Computed values

amorphous In-Zn oxide (In:Zn = 1:2), O atom (bonded to 1 In and 3 Zn at 1.91 to 2.26 Å), defect-free, quenched sample 5 by r2SCAN (remark: such values missed their lab check; a learned potential made the glass) => quadrupole coupling C_Q of ¹⁷O -1.51 MHz, field-gradient asymmetry η 0.02